baddeleyite-type HfO2, nitrogen interstitial complexed with a nitrogen interstitial (N_i–N_i), charge -2, at a 3-fold site of O, C1 symmetry, local vibrational mode: the only one, mainly a stretch of N-N by HSE06 at r2SCAN's lattice (remark: its lab check passed, but had no case like this) => wave number within the harmonic approximation 1667 cm^-1
GaN (space group No. 186), ordered alloy formed by replacing 1 out of every 2 Ga atoms with In, wurtzite structure, neutral GaInN2 cell of symmetry P3m1, In fills whole (0001) planes, in shear on (10-10) along [-12-10], other stresses relaxed by HSE06 on r2SCAN geometries (remark: on a coarse k-mesh that may miss the band edges) => E_LUMO − E_HOMO at the r²SCAN σ_max (0 in case of carrier doping by the impurity) 1.06 eV
exchange reaction IrF6(g) + BCl3(g) → IrClF5(g) + BCl2F(g) by ωB97X-D3(BJ) => Ir-Cl bond length in the first product (bond formed by the reaction) 2.19 Å, Mayer bond index for the Ir-Cl bond formed in the first product 1.17, Hirshfeld atomic charge of iridium in product 1 0.78 e, length of the newly formed B–F bond in the second product 1.32 Å, second-product Mayer bond order for the newly created B–F bond 1.27, net charge on B in the second product from Hirshfeld population analysis 0.25 e
wurtzite-structure ZnO alloyed with Mg at 25% cation-site occupancy, Mg atoms filling entire columns along c, stress-free, Zn36Mg12O48 cell, uniform polarization reversal through the layered hexagonal structure by r2SCAN+rVV10 => volume per cation at the transition state 22.52 Å³, c/a at the transition state 1.325, theoretical bandgap energy (at the transition state) 1.9 eV
Σ = 5 (110)/(7-10) asymmetrical tilt boundary about [001] in face-centred cubic Ir by DFT (r2SCAN) (remark: not checked against measurements) => separation work 4.81 J m-2
amorphous ternary oxide containing indium and zinc in a mole ratio of 1 to 5, O atom (bonded to 1 In and 3 Zn; 3.67 Å from the defect) at an O vacancy holding two H (charge +2; as one H on metal and a hydroxyl; the missing O was bonded to 1 In and 3 Zn; nearest metals Zn at 1.9 Å, Zn at 2.2 Å, In at 2.3 Å, Zn at 2.8 Å and Zn at 3.1 Å) by LAK on r2SCAN geometries (remark: such values missed their lab check; a learned potential made the glass) => ¹⁷O C_Q -2.87 MHz
interstitial O at the (113) twin boundary in C54 TiSi2, one solute atom per 0.72 nm², with a the shortest axis and c the longest by RPBE (remark: not checked against measurements) => ΔE_seg for the preferred segregation site, vs an interstitial site in bulk TiSi2 (<0 = bound) -1.96 eV
amorphous In-Ga-Zn oxide (In:Ga:Zn = 4:2:3), In atom (bonded to 4 O and 1 H; to 5 O without the defect; 2.06 Å from the defect) at an O vacancy holding one H (charge +1; as H on metal; the missing O was bonded to 2 In and 1 Zn; nearest metals In at 2.0 Å, Zn at 2.1 Å, In at 2.1 Å, Ga at 3.5 Å and In at 3.5 Å) by LAK on r2SCAN geometries (remark: such values missed their lab check, which had only other elements; a learned potential made the glass) => C_Q (e²qQ/h) of ¹¹⁵In 159 MHz
reaction Co(CO)2* → Co(CO)* + CO* on Co/Si-terminated CoSi(100) precovered with 8.5 SiCl per nm², 1.17 nm² cell by r2SCAN+rVV10//rev-vdW-DF2 (remark: this method puts whole depositions too far uphill; the layer rearranges into a higher form than its reference, and a lower one may exist; the search may have missed a lower arrangement of the layer; the slab's lower magnetic state isn't used) => reaction energy with each species adsorbed separately -1.20 eV
α-cristobalite SiO2(101) with 4.9 single silanols per nm², reaction O-GaMe2* + NH3 → O-GaMe(NH2)* + CH4 (co-reactant's ligand exchange; following O-H* + GaMe3 → O-GaMe2* + CH4; the grafted Ga is bonded to one O and one OH of the surface), 1.63 nm² cell by RPBE//r2SCAN+rVV10 (remark: r2SCAN+rVV10 missed its lab check on barriers) => activation barrier relative to the adsorbed state 1.42 eV, apparent barrier referenced to separated reactants 0.68 eV, Ea,rev (from adsorbed products) 1.07 eV
gas-phase reaction BEt → B + Et by PBE0-D3(BJ) => B-C bond distance to the departing ligand in the reactant complex 1.533 Å, Wiberg-Mayer bond order to the leaving group (total) 1.13, relaxed force constant (1/compliance constant) of the scissile bond 372 N/m, Bader fragment charge of the leaving ligand before dissociation -0.73 e, electronic dissociation energy to unrelaxed fragments 402 kJ/mol
solution-phase oxidation by HO2⁻ of the Ge–Si linkage in Ge(SiH3)(OH)2–SiH3 (a cluster mimicking SiGe, with water as solvent), no further explicit waters, etchant at 1 mol/L, an alternative to the lowest path found, multistep oxidation by r2SCAN-D4/SMD//B3LYP-D4 (remark: this method missed its lab check; with so few waters the separated reactants lie too high, so the etchant seems too reactive; ωB97M-V's barriers for Ge and SiGe are far above those from measured etch rates) => Gibbs free energy barrier at 25 °C (largest rise from the reactants or any preceding minimum) 11.4 kJ/mol
amorphous oxide with a metal composition of In:Ga:Zn = 2:3:1, In atom (bonded to 5 O at 2.05 to 2.22 Å), defect-free, quenched sample 2 by r2SCAN with semicore states (remark: such values missed their lab check, which had only other elements; a learned potential made the glass) => C_Q (e²qQ/h) of ¹¹⁵In 254 MHz
gaseous (diethylamino)trimethylsilane (SiMe3(NEt2)), N atom (bonded to 2 C and Si), isolated molecule by r2SCAN ΔSCF on r2SCAN+rVV10 geometries => N 1s ionization potential (IP, relative to vacuum, aligned to one experimental line) 403.38 eV, N 1s core-level shift with respect to N bound to 3 H atoms in gaseous NH3 -2.14 eV, initial-state N 1s chemical shift referenced to N bonded to 3 H atoms in the free NH3 molecule -0.31 eV, screening contribution to the N 1s binding energy shift with respect to N bound to 3 H atoms in gaseous NH3 -1.83 eV
dissociative ionization of gaseous SnOI2 by electron impact to give rearranged SnOI⁺, neutral I and 2 outgoing electrons by ωB97M-V//ωB97X-D3(BJ) (remark: not checked against measurements) => Eth (thermochemical, 0 K) 9.22 eV
N dangling bond (backed by two Ga and one Al) near the interface of Si3N4 on the polar faces of Al0.25Ga0.75N, 1.0 Å into the Al0.25Ga0.75N from interface 2, the N face, (000-1), of Al0.25Ga0.75N against Si3N4, total charge 0, reaction: N• + H2 → N-H + H by DFT (r2SCAN) (remark: one path at one site in one model; the bonds that change differ from those named; the released atom ends up bonded, not free; an end point may not be fully relaxed; the path dips below its start; the path dips below its end; not checked against measurements) => reaction energy (negative = exothermic) -0.27 eV
reaction RhCp(CO)2* → RhCp(CO)* + CO* on Si-terminated MnP-type RhSi(011) (axes b < a < c) by harmonic transition-state theory on RPBE//rev-vdW-DF2 (remark: the barrier may be too low, as DFT didn't follow the whole path) => decadic logarithm of the forward rate coefficient in s⁻¹ at 200 °C 8.4, decadic logarithm of the forward rate coefficient in s⁻¹ at 300 °C 9.2, decadic logarithm of the forward rate coefficient in s⁻¹ at 400 °C 9.8, log₁₀(k_−1/s⁻¹), reverse step, per site with θ = 1 for each reacting adsorbate, T = 300 °C 3.0, base-10 logarithm of the reactive sticking coefficient at 300 °C -5.6
AuIn2 (space group Fm-3m), r2SCAN structure by LAK + Boltzmann transport with a constant mean free path (remark: the same calculation in r2SCAN missed its lab check) => normal Hall coefficient at 295 K (low field, negative for n-type conduction) 1.09 ×10⁻¹⁰ m³/C
freestanding (001)-oriented ZrO2 thin film 12 cation layers thick, cut from the ferroelectric orthorhombic Pca2_1 phase, polar axis c, 1×2 cell, with 1 × (O²⁻ added on the positive face and O²⁻ taken off on the negative face) per 53 Å² cell by r2SCAN+rVV10 (remark: not checked against measurements) => effective co-ordination number of cation layer 7, counting inwards from the face with positive bound polarisation charge 6.8, effective co-ordination number of cation layer 8, counting inwards from the face with positive bound polarisation charge 6.8, effective co-ordination number of cation layer 9, counting inwards from the face with positive bound polarisation charge 6.8, effective co-ordination number of cation layer 10, counting inwards from the face with positive bound polarisation charge 6.7, effective co-ordination number of cation layer 11, counting inwards from the face with positive bound polarisation charge 6.4, effective co-ordination number of cation layer 12, counting inwards from the face with positive bound polarisation charge 5.1
tetragonal (P42/nmc) HfO2 with Er on 18.8% of the cation sites and compensating vacancies on 4.69% of the O sites, stress-free, one quasi-random Hf26Er6O61 cell by r2SCAN+rVV10 (remark: the tetragonal cell is distorted, and is tetragonal only on average; the cell is held, and may deform if free; nearer to cubic than to tetragonal) => mean Z* of Er 3.93 e, mean Z* of Hf 5.21 e, mean Z* of O -2.61 e
CH3C(CH)NCCHN on the mixed aluminum/cobalt-terminated CoAl (110) surface by rev-vdW-DF2 (remark: this method missed its lab check) => ΔEf (vs. CH4(g), NH3(g), H2(g)) 5.50 eV
P substituting for Al at the coincidence interface of NiAl(110) with O-terminated α-quartz SiO2(0001), substituting for Al 1.4 Å from the interface plane, one solute atom per 1.74 nm², matched at 15:8 surface cells, rotated by 30°, SiO2 strained by 2.9% and 0.8% by DFT (r2SCAN) (remark: not checked against measurements; an idealized interface, with no sites tried inside the SiO2; the partner has distorted) => energy of the segregated solute minus that of the solute on a substitutional site in bulk NiAl -1.46 eV
ZnMe2 adsorbed on a free monolayer of MoS2, coverage 0.72 per nm², intact by r2SCAN+rVV10 => adsorption-induced deformation energy of the surface 0.00 eV, adsorbate deformation energy 0.01 eV, interaction energy of the strained adsorbate and surface in the distortion/interaction analysis -0.36 eV, E_ads,nl (nonlocal dispersion part of the adsorption energy) -0.24 eV
InGaZnO4 (space group P2/m), Sn on Ga's site next to a vacancy of O, with its cations ordered, on the O site with 1 Ga + 3 In neighbours at a mean 2.15 Å, net spin 0 μB at charge +3 and 1 μB at charge +2, in a metastable form at charge +2 by HISS (remark: one charge is never the lowest (negative U); the pair isn't bound at some charges; such barriers missed their lab check, and real ones can be far lower) => classical thermal barrier for hole capture from the 1D configuration-coordinate model, starting charge state +2 0.08 eV
cubic Cu (space group No. 225), solute element W at the (100)-oriented free surface, unreconstructed, with the step along [011], on the vicinal (9 -1 1) surface with terraces 11.4 Å wide, one W per 7.6 Å of step, with W in place of a top-layer Cu atom at the step's foot by RPBE on rescaled PBEsol geometries (remark: relaxed with another moment than this method's) => W site moment, m(W) 0.5 μ_B
amorphous indium zinc oxide (1:3 In:Zn) with one O replaced by F by HISS (remark: a learned potential made the glass; not checked against measurements; some sites trap no further electrons; some of its traps are shallow in r2SCAN, and may ionise in a larger cell) => standard deviation among sites of the thermodynamic charge transition level (+1/-1) 0.49 eV
MoClBr2⁺ → MoBr2⁺ + Cl (gas phase) by ωB97M-V//ωB97X-D3(BJ) (remark: not checked against measurements) => ΔE_diss(0 K) 3.51 eV
0.25 ML O(hcp)/Ru(0001)-(2×2), C atom (bonded to 2 H, N and C; C-N 1.46 Å, C-C 1.51 Å; one of 2 alike) of intact adsorbed NEt3, coverage 0.99 per nm² by r2SCAN ΔSCF on r2SCAN+rVV10 geometries (remark: its lab check passed, but had no case like this) => BE(C 1s) relative to the Fermi edge with single-line experimental calibration 285.36 eV
bare (0001)-oriented cobalt surface, O atom (bonded to C, and to 3 Co of the surface; accepting an H bond from O) of intact adsorbed acetylacetone (enol), coverage 1.19 per nm² by r2SCAN on r2SCAN+rVV10 geometries => net Bader charge of the oxygen atom in the ground state -1.16 e, final-state Bader charge of O, including the core-hole charge -0.76 e, increase in the adsorbate's Bader electron population with the core hole (an overestimate of the charge transfer) 0.73
mono-H-terminated Si(111), one H per top-layer Si, etch step (*Si)Ge(OH)3 → *Si(OH) + Ge(OH)2(g) (Ge(OH)2 leaving), 1.15 nm² cell by transition-state theory on RPBE//r2SCAN+rVV10 (remark: r2SCAN+rVV10 missed its lab check on barriers) => log10[k(25 °C)/s⁻¹] for crossing the barrier -4.4, log10[k(250 °C)/s⁻¹] for crossing the barrier 2.8, log10[k(600 °C)/s⁻¹] for crossing the barrier 6.6
W(110) with one W atom 2.2 Å below the surface replaced by Mo by r2SCAN+rVV10 on rescaled rev-vdW-DF2 geometries (remark: the same calculation in rev-vdW-DF2 missed its lab check on pure metals) => substitution energy of Mo for W relative to bulk Mo and bulk W -0.04 eV, segregation energy relative to the equivalent site 4.4 Å below the surface (negative if this site is favored) -0.01 eV
free pair of neutral carbon and platinum atoms, lowest electronic state found, head-on collision, by centre-of-mass energy by scalar-relativistic PBE0 (remark: not checked against measurements) => minimum interatomic separation R_min in a collision at 300 eV 0.651 Å, minimum interatomic separation R_min in a collision at 1000 eV 0.4483 Å, minimum interatomic separation R_min in a collision at 3000 eV 0.2986 Å